DFT results

methylated a-SiO2 (SiOCH model) with 2.8 Si-CH3 and 1.4 OH per nm², bis(1-dimethylamino-2-propoxo)nickel adsorbed on a full inhibitor layer of (dimethylamino)trimethylsilane (bound by SiMe3(NMe2) + H* → SiC3H9* + C2H7N; 0.7 per nm²), at a gas pressure of 10 Pa, in a 1.45 nm² simulation cell by transition-state theory on r2SCAN+rVV10 (remark: not checked against measurements; one patch of a glass that a learned potential made; the slab may have a lower form; with estimated vibrations) -> log10 θ_mol,eq (fractional, non-reactive) at 250 °C -7.3
pristine W(110), (cyclopentadienyl)tris(dimethylamido)hafnium adsorbed on a full inhibitor layer of (dimethylamino)dimethyl(octyl)silane (bound by SiMe2(nOct)(NMe2) → SiC11H26N* + CH3*; 1.3 per nm²), less one molecule per cell,, at a gas pressure of 10 Pa, in a 1.48 nm² simulation cell by transition-state theory on optB88-vdW//r2SCAN+rVV10 (remark: not checked against measurements; the inhibitors move aside, over an unknown barrier; with estimated vibrations) -> log10 θ_mol,eq (fractional, non-reactive) at 250 °C -1.0
amorphous HfO2 with 6.7×10¹⁴ OH/cm², Hf(NO3)4 adsorbed on a full inhibitor layer of (dimethylamino)trimethylsilane (bound by SiMe3(NMe2) + H* → SiC3H9* + C2H7N; 2.5 per nm²), at a gas pressure of 10 Pa, in a 1.19 nm² simulation cell by transition-state theory on optB88-vdW//r2SCAN+rVV10 (remark: not checked against measurements; it binds more strongly between the inhibitors; one patch of a glass that a learned potential made; rates may be too high at low temperature; with estimated vibrations) -> log10 θ_mol,eq (fractional, non-reactive) at 250 °C -6.5
TiN (100), bare, RuO4 adsorbed on a full inhibitor layer of butanoic acid (bound by nPrCOOH → C4H7O2* + ½ H2; 5.6 per nm²), at a gas pressure of 10 Pa, in a 1.78 nm² simulation cell by transition-state theory on r2SCAN+rVV10 (remark: not checked against measurements; each molecule is taken to wait as the bound ion; the adsorbed precursor is ionized, so this holds only at about one per cell; with estimated vibrations) -> log10 θ_mol,eq (fractional, non-reactive) at 250 °C -0.3
(0001) face of ruthenium with atomic oxygen adsorbed in one of every four hcp hollows (2×2 periodicity), MoCl5 adsorbed on a full inhibitor layer of aniline (bound by aniline → C6H6N* + ½ H2; 4.0 per nm²), at a gas pressure of 10 Pa, in a 1.76 nm² simulation cell by transition-state theory on optB88-vdW//r2SCAN+rVV10 (remark: not checked against measurements; each molecule is taken to wait as the bound ion; the adsorbed precursor is ionized, so this holds only at about one per cell; with estimated vibrations) -> log10 θ_mol,eq (fractional, non-reactive) at 400 °C -2.1
bare Cu(111), bis(diethylamino)silane adsorbed on a full inhibitor layer of butanethiol (bound by BuSH → C4H9S* + ½ H2; 6.1 per nm²), less one molecule per cell,, 1.48 nm² cell, gas at 10 Pa by transition-state theory on r2SCAN+rVV10 (remark: not checked against measurements; with estimated vibrations) -> log10 θ_mol,eq (fractional, non-reactive) at 250 °C -9.3
amorphous Al2O3 with 7.2 OH per nm², bis(acetylacetonato)dioxomolybdenum adsorbed on a full inhibitor layer of bis(dimethylamino)dimethylsilane (bound by SiMe2(NMe2)2 + H* → SiC4H12N* + C2H7N; 1.8 per nm²), 1.11 nm² cell, gas at 10 Pa by transition-state theory on r2SCAN+rVV10 (remark: not checked against measurements; crowded by its periodic images; one patch of a glass that a learned potential made; the slab has a lower form; with estimated vibrations) -> log10 θ_mol,eq (fractional, non-reactive) at 250 °C -8.0